| Formula | Symmetry | System | Functional | Remark | Result |
|---|---|---|---|---|---|
| initially bare GaAs(110), after adsorbing 4.4 Cl per nm² | - | 1.35 nm² cell | r2SCAN+rVV10 | a rebuilt layer, which a real surface needn't reach; this method missed its lab check on level shifts | shift of the vacuum level from the unmodified surface, relative to the potential deep in the slab 0.84 eV |
| bare (100)-oriented MgO substrate | - | etch step COF2(g) → COF (on 1 Mg and 1 O) + F (on 2 Mg) (COF2 breaking its C-F bond), 1.41 nm² cell | HSE06-D3(BJ)//r2SCAN+rVV10 | not checked against measurements; a lower path may exist; the path starts from an adduct; the saddle covers only a later part of the step; the saddle may be that of another motion | reaction barrier relative to the initial structure of the pathway 0.73 eV; transition state energy E$_{TS}$ referenced to the free reactants -0.72 eV |
| cleavage of the Ag(NH$_3$)–Cl bond in gas-phase AgCl(NH$_3$) | - | - | ωB97M-V//ωB97X-D3(BJ) | not checked against measurements | bond strength (BDE, 0 K) 4.28 eV |
| reaction Al(Me-amd)* → Al* + Me-amd* on Al-terminated θ-CuAl2(001) precovered with 8.2 N per nm² | - | 1.46 nm² cell, Me-amd: N,N'-dimethylacetamidinate | optB88-vdW//rev-vdW-DF2 | the same calculation in rev-vdW-DF2 missed its lab check on clean surfaces' barriers; the surface itself rearranges; the layer rearranges into a higher form than its reference, and a lower one may exist; an adsorbed atom has sunk below the surface; the saddle has no imaginary mode on a rigid slab; the search may have missed a lower arrangement of the layer; may include a further rebuilding of the surface; the barrier may be too low, as DFT didn't follow the whole path; DFT didn't follow the whole path | reverse activation energy relative to the separately adsorbed products 1.37 eV |
| oxygen vacancy (V_O) in amorphous indium gallium zinc oxide with In:Ga:Zn = 2:1:1 | - | - | HISS | a learned potential made the glass; not checked against measurements | standard deviation over samples of the +2/0 transition level, between each charge's most stable site 0.14 eV |
| GaAs (F-43m) with Ge on 3.12% of the As sites (6.9×10²⁰ cm⁻³) | - | periodic array of neutral dopants, at the undoped r2SCAN lattice, no spin-orbit coupling | LAK on r2SCAN geometries | the same calculation in HSE06 missed its lab check | doping-induced increase in optical bandgap 0.334 eV; hole optical effective mass 0.422 m0; unscreened plasma frequency 1.50 eV |
| amorphous SiO2 with 4.1 OH per nm² | - | reaction [C2H3O2]* + HfCp(OMe)3 → OMe* + [C2H3O2]Hf(C5H5)(OMe)2 (HfCp(OMe)3 = (cyclopentadienyl)trimethoxohafnium) at a full inhibitor layer of acetic acid (bound by AcOH + OH* → C2H3O2* + H2O; 3.4 per nm²), 1.45 nm² cell, gas at 10 Pa | transition-state theory on optB88-vdW//r2SCAN+rVV10 | not checked against measurements; one patch of a glass that a learned potential made; the slab has a lower form; with estimated vibrations | log k (base 10, k in s⁻¹) for the surface reaction from the adsorbed state at 250 °C 5.8 |
| Sr adatom on suspended graphene with a V$_4$ vacancy (a C atom plus its three nearest neighbours) | - | where it lands | r2SCAN+rVV10 | - | Bader effective charge of Sr, positive for electron loss 1.59 e; Hirshfeld spin population of Sr, N↑ − N↓ 0.00 Bohr magnetons; net spin magnetization 0 Bohr magnetons; shortest Sr–C interatomic distance 2.73 Å |
| gas-phase reaction Hf(OMe)4(NH3) → Hf(OMe)4 + NH3 | - | - | a collision-limit estimate on ωB97M(2)//PBE0-D3(BJ) | not checked against measurements | log10 of the upper limit to the high-pressure-limit rate constant (s⁻¹) at 200 °C 9.9; log10 of the upper limit to the high-pressure-limit rate constant (s⁻¹) at 300 °C 10.9; log10 of the upper limit to the high-pressure-limit rate constant (s⁻¹) at 400 °C 11.7 |
| corundum (Al$_2$O$_3$) | - | tellurium at the oxygen position (TeO), charge 0, atom: Al with 5 O at 1.76 to 2.25 Å and 1 Te at 2.36 Å, 2.4 Å from the defect | HSE06 ΔSCF on r2SCAN geometries | such values missed their lab check, which had only other elements | Al 2p core-level shift relative to the perfect crystal -0.56 eV |
| amorphous ternary oxide containing gallium and zinc in a mole ratio of 5 to 1 | - | O atom (bonded to 3 Ga; 2.83 Å from the defect) at an O vacancy holding one H (charge -1; as H on metal; the missing O was bonded to 3 Ga; nearest metals Ga at 1.6 Å, Ga at 1.8 Å, Ga at 2.1 Å, Ga at 3.4 Å and Ga at 3.4 Å) | r2SCAN | such values missed their lab check; a learned potential made the glass; metals trap two of the electrons, and in HSE06 such forms are almost never as stable as charge +1 | ¹⁷O quadrupolar coupling constant C_Q 5.16 MHz; quadrupole asymmetry parameter η 0.17 |
| diamond cubic Si | Fd$\bar{3}$m | calcium at an interstitial site (Ca$_\text{i}$), charge +1, spin 1/2, about C3v symmetry, nucleus: Si with 4 Si at 2.31 to 2.51 Å and 1 Ca at 2.55 Å, 2.55 Å from the atom with the most spin | r2SCAN on HSE06 geometries | probably depends on the cell's size; the isotropic part lacks core polarization | ²⁹Si Fermi contact term -109 MHz; b(²⁹Si) (A∥ = a + 2b) -2.87 MHz |
| gas-phase dissociative electron attachment e⁻ + SnCl3(NEtMe) → SnCl2(NEtMe) + Cl⁻ | - | - | ωB97M-V//ωB97X-D3(BJ) | not checked against measurements | minimum energy thermochemically required for the reaction at 0 K -0.28 eV |
| beta-Si$_3$N$_4$ | - | zirconium at the silicon position (ZrSi), net spin 1 μB at charge -1 and 0 μB at charge -2 | r2SCAN + one-dimensional multiphonon theory with HSE06 coupling | such values missed their lab check badly, and real capture can be far faster | electron capture cross section by direct multiphonon emission at 300 K for the defect in charge state -1 3.6e-18 cm² |
| otherwise hydrogen-terminated 4H-SiC(0001) surface with steps one bilayer high | - | reaction NH2* → NH2(g) (desorption of a radical) at a surface C atom at a step's edge, a neighbouring C bears H, 2.62 nm² cell | r2SCAN+rVV10 | - | length of the C-N bond before it breaks 1.49 Å |
| glassy Ga$_2$O$_3$ | - | O atom (bonded to 3 Ga; 3.87 Å from the defect) at interstitial H (charge -1; as H on metal; nearest metals Ga at 1.6 Å, Ga at 2.8 Å, Ga at 2.9 Å, Ga at 3.0 Å and Ga at 3.2 Å) | LAK on r2SCAN geometries | such values missed their lab check; a learned potential made the glass; usually not the lowest form at this charge | ¹⁷O quadrupolar coupling constant C_Q 4.98 MHz |